r2SCAN meta-GGA predicts that Fe2Pd6B (No. 225) has a ΔE_f of -0.17 eV/atom.
r2SCAN meta-GGA predicts that Sr3V2MoGe3 (No. 59) has a calculated band gap of 0.25 eV.
r2SCAN meta-GGA predicts that Ni3Pd5 (No. 229) has a magnetic moment of 0.53 μ_B/atom.
HSE06 hybrid DFT gives ramsdellite MnO2 a calculated E_g^dir of 3.07 eV. In experiments on MnO2 (β, P42/mnm), the band gap is 0.26 eV.